HSE06 hybrid DFT predicts that the (100) tetragonal Cs2CuMnCl6 surface (space group I4/mmm) (slab thickness = 3.6 Å) has an electron affinity (EA) of 4.74 eV.

optPBE-vdW gives the (100) orthorhombic Ga4AlPSb4 surface (space group Imm2) (slab thickness = 8.5 Å) an electron affinity (EA) of 4.41 eV.

r2SCAN+D3(BJ)-ATM gives the (010) monoclinic Rb2AgCl7 surface (space group C2/m) (slab thickness = 6.9 Å) an electron affinity (EA) of 6.15 eV.

HSEsol+SOC predicts that the (100) surface of tetragonal barium aluminum sulfide (BaAl2S4) (space group I422) (slab thickness = 11.5 Å) has an electron affinity (EA) of 2.47 eV.

HISS gives a Si dopant on an As site (site 2 of 2) in a sheet of diarsenic trioxide (As2O3) (1 out of 8) (remark: doubtful) an electron affinity (EA) of 2.33 eV.

TASK gives the (110) tetragonal NaAuC2 surface (space group P4/mmm) (slab thickness = 10.5 Å) an electron affinity (EA) of 3.03 eV.

HSE06 hybrid DFT gives the (010) surface of BaPb4Se5 (space group Immm) (12.4 Å film) an electron affinity (EA) of 2.85 eV.

DFT (PBEsol) predicts that the (001) monoclinic LiCrGe2O6 surface (space group C2/c) (slab thickness = 10.2 Å) has an electron affinity (EA) of 5.17 eV.

HSE12 gives the (100) tetragonal Mg2Zn3S4Se surface (space group I-4m2) (slab thickness = 3.9 Å) an electron affinity (EA) of 2.85 eV.

r2SCAN meta-GGA gives the (110) tetragonal Ta2RuNiSn2 surface (space group I-42d) (slab thickness = 4.3 Å) an electron affinity (EA) of 4.30 eV.

r2SCAN meta-GGA predicts that the (100) surface of Cd2Hg2ZnTe5 (space group I-4m2) (6.8 Å film) has an electron affinity (EA) of 3.89 eV.

HSE06 hybrid DFT predicts that the (110) surface of orthorhombic strontium dioxide (SrO2) (space group Immm) (slab thickness = 9.1 Å) has an electron affinity (EA) of 0.82 eV.

HISS gives the (311) surface of elemental silicon (Si) (slab thickness 6.6 Å, H-passivated) an electron affinity (EA) of 3.05 eV.

r2SCAN+rVV10 predicts that a 2D form of monoclinic CaPb2O2Cl2 (space group C2/m) (1 layer thick) has an electron affinity (EA) of 2.82 eV.

HSE06 hybrid DFT predicts that the (010) orthorhombic BaAu2GeTe4 surface (space group I222) (slab thickness = 11.9 Å) has an electron affinity (EA) of 4.40 eV.

r2SCAN+rVV10 gives the (010) monoclinic Pb4O2SBr2 surface (space group C2/m) (slab thickness = 4.1 Å) an electron affinity (EA) of 2.76 eV.

N12 gives the (010) monoclinic ScPb2BiO6 surface (space group P21/c) (slab thickness = 5.8 Å) an electron affinity (EA) of 3.25 eV.

HSE06 hybrid DFT gives the (11-20) rhombohedral SrCu2Sn surface (space group R-3m) (slab thickness = 4.4 Å) (remark: doubtful: this k-mesh is coarse for a metal) an electron affinity (EA) of 3.23 eV.

r2SCAN meta-GGA predicts that the (010) surface of Ti2Se3 (space group P21/m) (5.3 Å film) has an electron affinity (EA) of 4.83 eV.

DFT (PBEsol) gives the (001) surface of KHSe3 (space group P-1) (6.3 Å film) an electron affinity (EA) of 3.67 eV.

rVV10 gives a 2D form of orthorhombic BiSF (space group Pnma) (1 layer thick) an electron affinity (EA) of 4.09 eV.

DFT-LDA gives the (100) tetragonal In4GaAs4Sb surface (space group I-4m2) (slab thickness = 6.5 Å) an electron affinity (EA) of 4.69 eV.

DFT (PBEsol) predicts that the (11-20) rhombohedral GeHfO3 surface (space group R3m) (slab thickness = 5.8 Å) has an electron affinity (EA) of 2.72 eV.

r2SCAN meta-GGA predicts that the (010) surface of CaH2F4 (space group Fddd) (12.6 Å film) has an electron affinity (EA) of 1.03 eV.